Computed values

ωB97M-V/SMD//B3LYP-D4 run on Zr(OH)2F-OZr(OH)3 in an aqueous medium, before any attack on the bond shown by the dash finished: Wiberg index of the scissile Zr–O bond to the leaving group = 0.92, central Zr atomic charge (IAO) = 1.89 e, IAO partial charge of the leaving oxygen atom = -0.83 e, highest occupied molecular orbital (HOMO) energy = -11.000 eV, LUMO level (possibly a diffuse orbital) = 0.505 eV
ωB97M-V/SMD//B3LYP-D4 run on intermediate (IM) on the aqueous-phase pathway for Zr–O bond breaking by HF in the ZrF3-OZr(OH)3 cluster model of ZrO2, 3 further explicit waters, etchant at 1 mol/L, a path on which the metal first binds the new group; at this point: with the bond whole and a new group other than water on the metal finished: Wiberg index of the scissile Zr–O bond to the leaving group = 0.48, central Zr atomic charge (IAO) = 1.89 e, IAO partial charge of the leaving oxygen atom = -0.83 e
ωB97M-V/SMD//B3LYP-D4 run on third saddle point along the reaction coordinate for Zr–O cleavage by HF2⁻ in water (ZrO2 modeled as a Zr(OH)2F-OZr(OH)3 cluster), 3 further explicit waters, etchant at 1 mol/L, a path on which the metal first binds the new group; at this point: Zr-O breaks finished: Wiberg index of the scissile Zr–O bond to the leaving group = 0.05, central Zr atomic charge (IAO) = 1.87 e, IAO partial charge of the leaving oxygen atom = -0.85 e
ωB97M-V/SMD//B3LYP-D4 run on second transition state in the aqueous cleavage of the Zr-O bond of Zr(OH)3-OSi(OH)3 (a cluster model of a silicate of Zr) by HF, 3 further explicit waters, etchant at 1 mol/L, a path on which the metal first binds the new group; at this point: 2 H transfers finished: Wiberg index of the scissile Zr–O bond to the leaving group = 0.37, central Zr atomic charge (IAO) = 1.78 e, IAO partial charge of the leaving oxygen atom = -0.95 e
ωB97M-V/SMD//B3LYP-D4 run on the third transition state in the aqueous cleavage of the Zr-O bond of Zr(OH)3-OZr(OH)3 (a cluster model of ZrO2) by HF2⁻ with NH4⁺, 3 further explicit waters, etchant at 1 mol/L, its parts already together, a path on which the metal first binds the new group; at this point: Zr-F forms finished: Wiberg index of the scissile Zr–O bond to the leaving group = 0.50, central Zr atomic charge (IAO) = 1.80 e, IAO partial charge of the leaving oxygen atom = -0.82 e, Zr-F Wiberg bond order (forming bond) = 0.07
ωB97M-V/SMD//B3LYP-D4 run on third saddle point along the reaction coordinate for Zr–O cleavage by HF2⁻ in water (ZrO2 modeled as a Zr(OH)3-OZr(OH)3 cluster), 3 further explicit waters, etchant at 1 mol/L, a path on which the metal first binds the new group; at this point: 2 H transfers finished: Wiberg index of the scissile Zr–O bond to the leaving group = 0.59, central Zr atomic charge (IAO) = 1.77 e, IAO partial charge of the leaving oxygen atom = -0.86 e
ωB97M-V/SMD//B3LYP-D4 run on Zr(OH)3-OZr(OH)3 in an aqueous medium, before any attack on the bond shown by the dash finished: Wiberg index of the scissile Zr–O bond to the leaving group = 0.93, central Zr atomic charge (IAO) = 1.84 e, IAO partial charge of the leaving oxygen atom = -0.84 e, highest occupied molecular orbital (HOMO) energy = -10.892 eV, LUMO level (possibly a diffuse orbital) = 0.507 eV
ωB97M-V/SMD//B3LYP-D4 run on third transition state in the aqueous cleavage of the Zr-O bond of Zr(OH)3-OSi(OH)3 (a cluster model of a silicate of Zr) by F⁻, 3 further explicit waters, etchant at 1 mol/L, a path on which the metal first binds the new group; at this point: Zr-O breaks finished: Wiberg index of the scissile Zr–O bond to the leaving group = 0.04, central Zr atomic charge (IAO) = 1.82 e, IAO partial charge of the leaving oxygen atom = -0.94 e
ωB97M-V/SMD//B3LYP-D4 run on second saddle point on the path by which F⁻ cleaves the Zr–O bond of the ZrO2 model compound Zr(OH)3-OZr(OH)3 in water, 3 further explicit waters, etchant at 1 mol/L, a path on which the metal first binds the new group; at this point: Zr-O breaks finished: Wiberg index of the scissile Zr–O bond to the leaving group = 0.05, central Zr atomic charge (IAO) = 1.76 e, IAO partial charge of the leaving oxygen atom = -0.87 e
ωB97M-V/SMD//B3LYP-D4 run on first-formed intermediate in the aqueous reaction of H3PO4 with the ZrO2 model cluster ZrF3-OZr(OH)3 that cleaves the zirconium–oxygen bond, 3 further explicit waters, etchant at 1 mol/L, a path on which the metal first binds the new group; at this point: with the bond whole and a new group other than water on the metal finished: Wiberg index of the scissile Zr–O bond to the leaving group = 0.89, central Zr atomic charge (IAO) = 1.81 e, IAO partial charge of the leaving oxygen atom = -0.79 e
ωB97M-V/SMD//B3LYP-D4 run on third transition state in the aqueous cleavage of the Zr-O bond of Zr(OH)3-OZr(OH)3 (a cluster model of ZrO2) by two HF, 3 further explicit waters, etchant at 1 mol/L, its parts already together, a path on which the metal first binds the new group; at this point: 2 H transfers finished: Wiberg index of the scissile Zr–O bond to the leaving group = 0.31, central Zr atomic charge (IAO) = 1.80 e, IAO partial charge of the leaving oxygen atom = -0.77 e